First-principles data

trigonal TiNbCAs in P-3m1, No. 164 by rev-vdW-DF2 → density of states within about 0.4 eV of the Fermi level 0.299 states/eV per atom
RuCo6 in R-3m, Fe substituting for Co (site 3 of 3), 4.17% Fe by r2SCAN → density of states within about 0.4 eV of the Fermi level 0.816 states/eV per atom, spin polarisation near the Fermi level -40.79 %, net spin moment of the cell 48.84 μB, largest spin moment on one atom 2.974 μB
rhombohedral MoSiC2 in R3m, No. 160, neutral Mo monovacancy (site 1 of 2), 32-atom cell by TM → density of states within about 0.4 eV of the Fermi level 0.377 states/eV per atom
trigonal NbW2MoTe8 in P3m1, No. 156, neutral Mo-on-W antisite defect (site 1 of 2), 36-atom cell by r2SCAN+rVV10 → density of states within about 0.4 eV of the Fermi level 0.302 states/eV per atom
monoclinic Zr5NbC6 in C2/m, No. 12 by r2SCAN → density of states within about 0.4 eV of the Fermi level 0.182 states/eV per atom
triclinic NbVMnSe4 in P1, No. 1 by HSE06 → density of states within about 0.4 eV of the Fermi level 0.020 states/eV per atom, largest spin moment on one atom 4.524 μB
orthorhombic SrCu2O3 in Cmmm, No. 65 by HISS → density of states within about 0.4 eV of the Fermi level 0.223 states/eV per atom
orthorhombic Pd5In2Ge in Pbam, No. 55, Si-for-In substitution, 1 in 8 by HSE06 → density of states within about 0.4 eV of the Fermi level 0.276 states/eV per atom
rhombohedral Fe2TlSnO6 in R3, No. 146 by LDA → density of states within about 0.4 eV of the Fermi level 0.515 states/eV per atom, spin polarisation near the Fermi level -5.90 %, largest spin moment on one atom 3.590 μB
hexagonal MnRh6SiAs3 in P-6m2, No. 187, neutral As-on-Rh antisite defect (4-fold site), 33-atom cell by HSE06 → density of states within about 0.4 eV of the Fermi level 0.345 states/eV per atom, spin polarisation near the Fermi level -3.19 %, net spin moment of the cell 14.56 μB, largest spin moment on one atom 4.624 μB
Ti5Se4 in I4/m by LDA → density of states within about 0.4 eV of the Fermi level 0.793 states/eV per atom
monoclinic CaLa2InO in P2/m, No. 10, Fe-for-In substitution, 1 in 6 by PBEsol → density of states within about 0.4 eV of the Fermi level 0.692 states/eV per atom, spin polarisation near the Fermi level -9.50 %, net spin moment of the cell 1.544 μB, largest spin moment on one atom 2.624 μB
rhombohedral Sc4IrNi2Cu in R-3m, No. 166 by r2SCAN+rVV10 → density of states within about 0.4 eV of the Fermi level 0.559 states/eV per atom
monoclinic Ga3Al2N4P in Cm, No. 8 by r2SCAN → density of states within about 0.4 eV of the Fermi level 0.063 states/eV per atom
tetragonal Pb2FeNbO6 in I4/mmm, No. 139, Bi-for-Pb substitution, 1 in 6 by PBEsol (remark: not the ground state) → density of states within about 0.4 eV of the Fermi level 0.213 states/eV per atom, spin polarisation near the Fermi level -72.78 %, net spin moment of the cell 14 μB, largest spin moment on one atom 3.782 μB
tetragonal La10Sn4O3 in I4/mmm, No. 139, neutral La self-interstitial, 34-atom cell by r2SCAN+SOC → density of states within about 0.4 eV of the Fermi level 0.814 states/eV per atom